Simulation summary

| crystal | system | theory | remark | result |
|---|---|---|---|---|
| clean surface of InGaZnO₄ in the amorphous phase | Cl atom (bonded to Ta; Cl-Ta 2.32 Å) of intact adsorbed TaCl5, adsorbed at a surface density of 0.86 × 10¹⁴ per cm² | HSE06 ΔSCF on r2SCAN+rVV10 geometries | its lab check passed, but had no case like this; one small patch, and a learned potential made the glass; partly dissociated, with a bond stretched by over 18%; a bond of the surface opens | binding energy E_b of the chlorine 2p3/2 level with respect to the vacuum level of the surface without adsorbates (calibrated to one measured line) 204.61 eV |
| amorphous SiO2 with 4.1 F per nm² | Cl atom (in BCl2; bonded to B; one of 2 alike) of reacted BCl3 (split into BCl2 (on O) and Cl (on Si)), coverage 0.69 per nm² | r2SCAN ΔSCF on r2SCAN+rVV10 geometries | its lab check passed, but had no case like this; one small patch, and a learned potential made the glass; the surface is metastable, as it has a lower form; other products may be lower | binding energy E_b of the chlorine 2p3/2 level with respect to the vacuum level of the surface without adsorbates (calibrated to one measured line) 206.30 eV |
| bare RuAl(110) | Cl atom (bonded to Ru of the surface) of intact adsorbed SOCl2, coverage 1.00 per nm² | PBEsol ΔSCF on r2SCAN+rVV10 geometries | its lab check passed, but had no case like this; partly dissociated, with a bond stretched by over 18%; at best metastable, as a reacted form is lower | Cl 2p3/2 core-level binding energy (CLBE, Fermi-level reference, aligned to one measured peak) 197.95 eV |
| bare (110)-oriented molybdenum surface | Cl atom (bonded to 3 Mo of the surface; one of 3 alike) of reacted SiHCl3 (split into SiH (on Mo) and 3 × Cl (on Mo)), adsorbed at a surface density of 0.89 × 10¹⁴ per cm² | PBEsol ΔSCF on r2SCAN+rVV10 geometries | its lab check passed, but had no case like this; other products may be lower | Cl 2p3/2 core-level binding energy (CLBE, Fermi-level reference, aligned to one measured peak) 199.49 eV |
| Ru(0001) with a quarter monolayer of atomic oxygen adsorbed at hcp hollows in a (2×2) arrangement | Cl atom (in Cl2Si; bonded to Si) of reacted SiHCl3 (split into Cl2Si (on O and Ru), H (on Ru) and Cl (on Ru)), adsorbed at a surface density of 0.99 × 10¹⁴ per cm² | RPBE ΔSCF on r2SCAN+rVV10 geometries | its lab check passed, but had no case like this; other products may be lower | Cl 2p3/2 core-level binding energy (CLBE, Fermi-level reference, aligned to one measured peak) 198.80 eV |
| bare (0001) surface of α-Al₂O₃ | Cl atom (in Cl3Si; bonded to Si; one of 2 alike) of reacted SiCl4 (split into Cl3Si (on Al and O) and Cl (on Al)), adsorbed at a surface density of 0.73 × 10¹⁴ per cm² | PBEsol ΔSCF on r2SCAN+rVV10 geometries | its lab check passed, but had no case like this; other products may be lower | binding energy E_b of the chlorine 2p3/2 level with respect to the vacuum level of the surface without adsorbates (calibrated to one measured line) 205.12 eV |
| bare Si(111), with adatoms and rest atoms (2×2) | Cl atom (in Cl3Hf; bonded to Hf; one of 3 alike) of reacted HfCl4 (split into Cl3Hf (on Si) and Cl (on Si)), coverage 0.65 per nm² | r2SCAN ΔSCF on r2SCAN+rVV10 geometries | its lab check passed, but had no case like this; the real surface's full reconstruction is left out; other products may be lower | binding energy E_b of the chlorine 2p3/2 level with respect to the vacuum level of the surface without adsorbates (calibrated to one measured line) 203.37 eV |
| pristine NiAl(110) | Cl atom (bonded to 2 Al and Ni of the surface) of reacted SOCl2 (split into OS (on Al and Ni) and 2 × Cl (on Al and Ni)), adsorbed at a surface density of 1.08 × 10¹⁴ per cm² | PBEsol ΔSCF on r2SCAN+rVV10 geometries | its lab check passed, but had no case like this; other products may be lower | Cl 2p3/2 core-level binding energy (CLBE, Fermi-level reference, aligned to one measured peak) 198.83 eV |
| bare NiSi(010), in the setting Pnma, whose b is the shortest axis | Cl atom (bonded to Si; one of 5 alike) of intact adsorbed Si2Cl6, coverage 0.89 per nm² | r2SCAN ΔSCF on r2SCAN+rVV10 geometries | its lab check passed, but had no case like this; the thin slab distorts; the surface is metastable, as it has a lower form; at best metastable, as a reacted form is lower; a charge-transfer final state, so the main line may lie higher | Cl 2p3/2 core-level binding energy (CLBE, Fermi-level reference, aligned to one measured peak) 200.77 eV |
| pristine TiN(100) | Cl atom (bonded to B, and to Ti of the surface; one of 3 alike) of intact adsorbed BCl3, adsorbed at a surface density of 0.86 × 10¹⁴ per cm² | r2SCAN ΔSCF on r2SCAN+rVV10 geometries | its lab check passed, but had no case like this | Cl 2p3/2 core-level binding energy (CLBE, Fermi-level reference, aligned to one measured peak) 200.17 eV |
| bare (111)-oriented copper surface | Cl atom (bonded to 3 Cu of the surface; one of 2 alike) of reacted SOCl2 (split into OS (on Cu) and 2 × Cl (on Cu)), adsorbed at a surface density of 1.14 × 10¹⁴ per cm² | RPBE ΔSCF on r2SCAN+rVV10 geometries | other products may be lower | Cl 2p3/2 core-level binding energy (CLBE, Fermi-level reference, aligned to one measured peak) 198.33 eV |
| β-Si3N4(0001) with 6.0 NH2 and 6.0 NH per nm² | Cl atom (bonded to Si; one of 2 alike) of intact adsorbed SiCl4, coverage 0.67 per nm² | PBEsol ΔSCF on r2SCAN+rVV10 geometries | its lab check passed, but had no case like this | binding energy E_b of the chlorine 2p3/2 level with respect to the vacuum level of the surface without adsorbates (calibrated to one measured line) 203.59 eV |
| (2×2)-O_fcc/Ir(111) at θ_O = 0.25 | Cl atom (in CH3Cl2Si; bonded to Si) of reacted SiMeCl3 (split into CH3Cl2Si (on Ir and O) and Cl (on Ir)), adsorbed at a surface density of 0.98 × 10¹⁴ per cm² | r2SCAN ΔSCF on r2SCAN+rVV10 geometries | its lab check passed, but had no case like this; other products may be lower | Cl 2p3/2 core-level binding energy (CLBE, Fermi-level reference, aligned to one measured peak) 199.32 eV |
| bare MgO(100) | Cl atom (bonded to Hf, and to Mg of the surface; one of 4 alike) of intact adsorbed HfCl4, coverage 0.71 per nm² | HSE06 ΔSCF on r2SCAN+rVV10 geometries | its lab check passed, but had no case like this; a bond of the surface opens | binding energy E_b of the chlorine 2p3/2 level with respect to the vacuum level of the surface without adsorbates (calibrated to one measured line) 203.49 eV |
| hydroxylated monoclinic HfO₂(1̄11) surface (2.3 terminal OH/nm², 2.3 bridging OH/nm²) | Cl atom (in Cl2Hf; bonded to Hf) of the adsorbed product of the step O-H* + O-HfCl3* → (O)2HfCl2* + HCl (earlier: HfCl4 binds at O-H and loses Cl as HCl), adsorbed at a surface density of 0.76 × 10¹⁴ per cm² | PBEsol ΔSCF on r2SCAN+rVV10 geometries | its lab check passed, but had no case like this; the product may have lower forms | binding energy E_b of the chlorine 2p3/2 level with respect to the vacuum level of the surface without adsorbates (calibrated to one measured line) 204.22 eV |
| pristine AlN(101̄0) | Cl atom (bonded to Mo) of intact adsorbed MoO2Cl2, adsorbed at a surface density of 1.08 × 10¹⁴ per cm² | PBEsol ΔSCF on r2SCAN+rVV10 geometries | its lab check passed, but had no case like this; partly dissociated, with a bond stretched by over 18%; at best metastable, as a reacted form is lower; less sure, as electrons probably drifted into a level that the hole pulls down | binding energy E_b of the chlorine 2p3/2 level with respect to the vacuum level of the surface without adsorbates (calibrated to one measured line) 204.12 eV |